Simulation summary

Q: What does r²SCAN give for N on As's site at the As core of the 90° Shockley partial in GaAs [F-43m] (Burgers vector 1/6⟨112⟩, line along ⟨110⟩, glide plane (111), core structure: glide set, with the double-period reconstruction, one defect per 16.0 Å of line)?
A: The shortest bond length of N at the dislocation core in the 0 charge state is 2.00 angstrom, the Loewdin partial charge of the nitrogen atom at the dislocation core, for overall defect charge 0 is -0.73 e, the separation between the most favourable binding site and the centre of the dislocation core in charge state 0 is 4.3 angstrom and the excess Voronoi volume of its most stable site in the clean dislocation core, for charge state 0 is -6.0 %.

Task: estimate the r²SCAN result for N_Si at the Si core of the basal-plane 90° Shockley partial dislocation in hexagonal carborundum [P63mc] (4H polytype, Burgers vector 1/3⟨1-100⟩, line along ⟨11-20⟩, glide plane (0001), core structure: glide set, with the single-period reconstruction, one defect per 12.3 Å of line).
Answer: shortest bond length of N at the dislocation core in the 0 charge state 1.55 angstrom, Loewdin partial charge of the nitrogen atom at the dislocation core, for overall defect charge 0 -0.41 e, m_Hirshfeld(N) at the dislocation core, q = 0 0.10 μ_B, separation between the most favourable binding site and the centre of the dislocation core in charge state 0 3.6 angstrom and excess Voronoi volume of its most stable site in the clean dislocation core, for charge state 0 -2.8 %